First-principles data

When a monoclinic Al4InP2As3(010) slab [Cm] (8.0 Å film) is calculated with SCAN+rVV10 (remark: doubtful: it includes the strain energy of another functional's geometry), the surface energy is 0.9 J/m². When a monoclinic AuSrSbTe3(010) slab [P21/m] (4.4 Å film) is calculated with HSE06, the calculated smallest direct gap is 1.436 eV. When tetragonal HfZrAg2 intermetallic [P4mm] is calculated with LAK (remark: doubtful: it includes the strain energy of another functional's geometry), the formation energy is 0.0 eV per atom. When hexagonal SrNi2Mg3 intermetallic [P6/mmm] is calculated with HSE06, the volume is 21 Å³ per atom.